Calculated properties

| formula | symmetry | system | functional | remark | result |
|---|---|---|---|---|---|
| L12 Ni₃In | - | under uniaxial strain of +2.4% in the [001] direction | WC | - | magnetization M 0.17 Bohr magnetons per atom |
| ScGa₂AlO₆ | R3̄, rhombohedral | - | GW (G0W0@HSE06) | - | computed direct band gap 6.644 eV |
| CdZn2SeTe2 | P3m1 | - | DFT (PBEsol) | without LO-TO splitting | highest-frequency Γ mode without LO–TO splitting 215 cm^-1 |
| Mg₄Hg₂Te₃S₃ | P1, triclinic | - | HSE06 hybrid DFT | - | computed bandgap energy 1.92 eV |
| CaMg₆Y | P4/mmm, tetragonal | - | r2SCAN meta-GGA | - | cell length a 6.689 Å; lattice constant c 4.684 Å; density 2.178 g/cm³; average nearest-neighbor distance ⟨d_NN⟩ 3.291 Å |
| Pb₂PtS₆ | C2/m, monoclinic | - | rVV10 | - | bulk modulus B_0 46 GPa |
| YScIn₂N₄ | P2/m, monoclinic | - | DFT (PBEsol) | without LO-TO splitting | highest-frequency Γ mode without LO–TO splitting 591 cm^-1 |
| Ti₂N₂O | Cmc2₁, orthorhombic | - | DFT (PBEsol) | - | bulk modulus B_0 103 GPa |
| LaYBi | P4/nmm, tetragonal | - | r2SCAN meta-GGA | - | V/N 32.8 Å³ per atom |
| L12 TiAl3 | Pm-3m | - | HSE12s | without LO-TO splitting | highest-frequency Γ mode without LO–TO splitting 357 cm^-1 |
| YAgNi | Imma, orthorhombic | - | r2SCAN+rVV10 | - | V/N 17.9 Å³ per atom |
| Au₂AgZn | Fm3̄m, cubic | P = 16 GPa | WC | - | lowest ω_opt(Γ) (< 0 if imaginary) 124.3 cm^-1 |